Formula  Space group  Functional  r2SCAN+rVV10 bulk modulus (Reuss average) at 300 K [GPa]
Tl7Bi5  Cm  r2SCAN+rVV10, Reuss's bound at 300 K  27.3
cubic Cd4Te3Se  P-43m  r2SCAN+rVV10, Reuss's bound at 300 K  44.4